First-principles data

YAG (Y3Al5O12), tin on the yttrium site (Sn_Y)
functional: DD-RSH-CAM
remark: this method missed its lab check
maximum stable charge state: 1 e
q_min (lowest stable charge state): -1 e

ordered In0.75Al0.25As [P-43m], zinc on the indium site (Zn_In), ordered alloy
functional: r2SCAN+rVV10 with HSE06 band edges
remark: this method missed its lab check
maximum stable charge state: 0.00 e
q_min (lowest stable charge state): -1 e

normal spinel MgAl2O4, hafnium on the magnesium site (Hf_Mg)
functional: r2SCAN with HSE06 band edges
remark: a further charge may be stable
maximum stable charge state: 2 e
q_min (lowest stable charge state): 0.00 e

C [Fd-3m], substitutional indium atom (In_C)
functional: r2SCAN with HSE06 band edges
remark: a charge may not be stable; this method missed its lab check
maximum stable charge state: 2 e

2H-WSe2 [P63/mmc], B on Se's site
functional: HSE06 hybrid DFT
maximum stable charge state: 0.00 e
q_min (lowest stable charge state): -1 e

t-ZrO2, interstitial palladium atom (Pd_i)
functional: HSE06 hybrid DFT
remark: a further charge may be stable; a lower state may be missing; this method missed its lab check
maximum stable charge state: 4 e
q_min (lowest stable charge state): 0.00 e

beta-Si3N4 [P63/m], hafnium on the silicon site (Hf_Si)
functional: r2SCAN with HSE06 band edges
remark: a further charge may be stable
maximum stable charge state: 0.00 e

3C-SiC [F-43m], Bi on C's site
functional: HSE06 hybrid DFT
remark: a charge may not be stable; a further charge may be stable; this method missed its lab check
maximum stable charge state: 2 e

anosovite-type Ta3N5, interstitial silicon atom (Si_i)
functional: HSE06 hybrid DFT
remark: a further charge may be stable; a lower state may be missing; this method missed its lab check
maximum stable charge state: 4 e
q_min (lowest stable charge state): 0.00 e

GaAs, chlorine on the arsenic site (Cl_As)
functional: HSE06 hybrid DFT
maximum stable charge state: 2 e
q_min (lowest stable charge state): 0.00 e

Al7BN8 [Cm], hydrogen on the nitrogen site (H_N), chemically ordered alloy, host site 2a with 1 B/3 Al coordination, d_avg = 1.83 Å
functional: DD-RSH-CAM
maximum stable charge state: 2 e

BN [F-43m], O on N's site
functional: DD-RSH-CAM
remark: a lower state may be missing; a further charge may be stable; this method missed its lab check
maximum stable charge state: 1 e
q_min (lowest stable charge state): -1 e

GeSi3 [P-4m2], Al on Si's site, an ordered alloy, on the 2g site with 2 Si + 2 Ge neighbours at a mean 2.38 Å
functional: r2SCAN with HSE06 band edges
remark: this method missed its lab check
maximum stable charge state: 0.00 e
q_min (lowest stable charge state): -1 e

rutile TiO2 [P42/mnm], iridium on the titanium site (Ir_Ti)
functional: r2SCAN with HSE06 band edges
remark: a further charge may be stable
maximum stable charge state: 3 e
q_min (lowest stable charge state): -1 e

ferroelectric orthorhombic HfO2, arsenic on the oxygen site (As_O), at the 4a Wyckoff position with 3 Hf + 1 O neighbours, average distance 2.21 Å
functional: HSE06 hybrid DFT
remark: a further charge may be stable; not checked against measurements
maximum stable charge state: 5 e
q_min (lowest stable charge state): -1 e

ZnInGaO4 [R3m], chromium on the zinc site (Cr_Zn)
functional: r2SCAN with HSE06 band edges
remark: the carriers may be the host's own; a charge may not be stable; a further charge may be stable; this method missed its lab check
maximum stable charge state: 4 e

2H-WS2 [P63/mmc], Si on W's site
functional: r2SCAN+rVV10 with HSE06 band edges
maximum stable charge state: 0.00 e
q_min (lowest stable charge state): -2 e

zinc-blende AlAs [F-43m], Si on Al's site
functional: HSE06 hybrid DFT
remark: a further charge may be stable; this method missed its lab check
maximum stable charge state: 1 e
q_min (lowest stable charge state): 0.00 e

wurtzite AlN [P63mc], S on N's site
functional: HSE06 hybrid DFT
remark: this method missed its lab check
maximum stable charge state: 1 e
q_min (lowest stable charge state): 0.00 e

corundum-type Ga2O3, zirconium on the gallium site (Zr_Ga)
functional: r2SCAN with HSE06 band edges
remark: this method missed its lab check
maximum stable charge state: 1 e
q_min (lowest stable charge state): 0.00 e

zinc-blende GeSi [F-43m], Zn on Si's site
functional: HSE06 hybrid DFT
remark: a further charge may be stable
maximum stable charge state: 0.00 e
q_min (lowest stable charge state): -2 e

AlSb, ruthenium on the aluminum site (Ru_Al)
functional: r2SCAN+rVV10 with HSE06 band edges
maximum stable charge state: 1 e
q_min (lowest stable charge state): -2 e

WO3 [P21/c], interstitial arsenic atom (As_i)
functional: r2SCAN with HSE06 band edges
remark: a lower state may be missing; a further charge may be stable
maximum stable charge state: 3 e
q_min (lowest stable charge state): 0.00 e

C-type Y2O3, fluorine on the oxygen site (F_O)
functional: HSE06 hybrid DFT
remark: a lower state may be missing; a further charge may be stable; this method missed its lab check
maximum stable charge state: 1 e

1T-HfS2 [P-3m1], Ge on S's site
functional: r2SCAN+rVV10 with HSE06 band edges
remark: a further charge may be stable
maximum stable charge state: 4 e

Se-site Al in free-standing 2H-MoSe2 single layer
functional: HSE06 hybrid DFT
highest stable charge state: 1 e
q_min (stable charge states): -1 e

ordered Hf0.5Zr0.5O2 [Cmmm], boron on the oxygen site (B_O), occupying the 4j lattice site, whose first shell has 2 hafnium and 1 zirconium atoms at 2.10 Å on average
functional: HSE06 hybrid DFT
remark: a further charge may be stable
maximum stable charge state: 5 e
q_min (lowest stable charge state): -3 e

zinc-blende BAs, carbon on the arsenic site (C_As)
functional: HSE06 hybrid DFT
remark: not checked against measurements
maximum stable charge state: 0.00 e
q_min (lowest stable charge state): -1 e

Cl_S point defect in unsupported puckered 2D GeS
functional: HSE06 hybrid DFT
highest stable charge state: 1 e
q_min (stable charge states): -1 e

CuAu-ordered GaAlAs2 [P-4m2], Ba on Ga's site, an ordered alloy
functional: HSE06 hybrid DFT
remark: a further charge may be stable; not checked against measurements
maximum stable charge state: 0.00 e
q_min (lowest stable charge state): -1 e

cubic SrTiO3 [Pm-3m], Y on Ti's site
functional: DD-RSH-CAM
remark: a lower state may be missing; the carriers may be the host's own; a charge may not be stable; a further charge may be stable; this method missed its lab check
maximum stable charge state: 1 e

GeAsSe [Pnna], nitrogen on the selenium site (N_Se)
functional: HSE06 hybrid DFT
remark: not checked against measurements
maximum stable charge state: 1 e
q_min (lowest stable charge state): -1 e